Task: estimate the r2SCAN+rVV10 result for a (110) slab of PdAuIn2 [Fm-3m] (t_film = 11.7 Å).
Answer: surface energy 0.8 J/m²

Q: What does HSE06 give for a (110) slab of InAl5 [P4/mmm] (t_film = 4.2 Å) (remark: doubtful: it includes the strain energy of another functional's geometry)?
A: The surface energy is 0.8 J/m².

Q: What does SevenNet-0 (machine-learned potential) give for a (10-10) slab of Mg7In2 [P-31m] (t_film = 9.5 Å)?
A: The surface energy is 0.5 J/m².

Task: estimate the PBEsol result for a (100) slab of TaMo [C2/m] (t_film = 7.9 Å).
Answer: surface energy 3.2 J/m²